Calculated properties

PET-MAD-S 1.6 (machine-learned potential) run on orthorhombic In5N4As (Imm2, No. 44) finished: arithmetic mean of the Voigt and Reuss shear moduli = 43.67 GPa, modulus of elasticity (Hill average) = 115.8 GPa
PBE+D3(BJ) run on ZrS2 (P-3m1) finished: arithmetic mean of the Voigt and Reuss shear moduli = 27.74 GPa, modulus of elasticity (Hill average) = 67.38 GPa, single-crystal elastic constant C11 = 137.0 GPa, single-crystal elastic constant C12 = 26.49 GPa, single-crystal elastic constant C13 = 8.82 GPa
EAM (force field) run on Fe2Pt3PdNi2 (Pmm2) finished: arithmetic mean of the Voigt and Reuss shear moduli = 57.10 GPa, modulus of elasticity (Hill average) = 156.8 GPa, isotropic Poisson ratio (VRH) = 0.373, polycrystalline longitudinal sound velocity = 4.347 km s⁻¹, S-wave velocity of the polycrystalline material = 1.955 km s⁻¹, elastic Debye temperature θD = 280.7 K
PBE run on trigonal Sn2CGe (P3m1, No. 156) finished: arithmetic mean of the Voigt and Reuss shear moduli = 34.50 GPa, modulus of elasticity (Hill average) = 87.35 GPa, single-crystal elastic constant C11 = 104.1 GPa, single-crystal elastic constant C12 = 42.83 GPa, single-crystal elastic constant C13 = 31.50 GPa, single-crystal elastic constant C33 = 142.6 GPa
PET-OMAD-S (machine-learned potential) run on WN (P63/mmc) finished: arithmetic mean of the Voigt and Reuss shear moduli = 219.5 GPa, modulus of elasticity (Hill average) = 551.6 GPa, energy relative to the WC-type phase = -85.64 meV/atom, isotropic Poisson ratio (VRH) = 0.256, polycrystalline longitudinal sound velocity = 6.382 km s⁻¹, S-wave velocity of the polycrystalline material = 3.652 km s⁻¹; vs experiment: WN (phase not stated): Young's modulus = 390 GPa (single crystal)
MACE-MPA-0 (machine-learned potential) run on triclinic BiSbAs2O10 (P-1, No. 2) finished: arithmetic mean of the Voigt and Reuss shear moduli = 28.78 GPa, modulus of elasticity (Hill average) = 73.50 GPa
PBE+D3(BJ) run on hexagonal InS (indium(II) sulfide) (P-6m2, No. 187) finished: arithmetic mean of the Voigt and Reuss shear moduli = 16.55 GPa, modulus of elasticity (Hill average) = 41.81 GPa, single-crystal elastic constant C11 = 74.20 GPa, single-crystal elastic constant C12 = 26.46 GPa, single-crystal elastic constant C13 = 13.57 GPa
SevenNet-0 (machine-learned potential) run on trigonal Hf2N2Se (P-3m1, No. 164) finished: arithmetic mean of the Voigt and Reuss shear moduli = 53.20 GPa, modulus of elasticity (Hill average) = 144.1 GPa, single-crystal elastic constant C11 = 252.8 GPa, single-crystal elastic constant C12 = 147.1 GPa, single-crystal elastic constant C13 = 113.5 GPa, single-crystal elastic constant C33 = 234.2 GPa